DFT results

At the r2SCAN+rVV10 level, the neutral sulfur vacancy (V_S) in monoclinic Cu2 Ge1 S1 Te3 Zn1 [#8] (S-rich regime) shows a formation energy of 2.7 eV.